r2SCAN+rVV10 gives 6-layer WS2 with AbA BcB CaC AbA BcB AbA stacking (stacking notation starts at the bottom, capitals mark anions) (remark: not checked against measurements) an interlayer binding energy per van der Waals gap of 22.39 meV Å⁻². LDA predicts that a 4-layer stack of GaSe in AbbA BaaB AbbA BaaB stacking (sites lettered from the bottom, anions in capitals) (remark: not checked against measurements; the LDA lacks long-range dispersion) has an interlayer binding energy per van der Waals gap of 8.80 meV Å⁻². optB86b-vdW gives a 6-layer WSe2 slab with layer sequence AbA, CaC, BcB, CaC, AbA, BcB, listed from the bottom (stacking notation starts at the bottom, capitals mark anions) (remark: not checked against measurements; sensitive to the choice of valence shells) an interlayer binding energy per van der Waals gap of 24.85 meV Å⁻².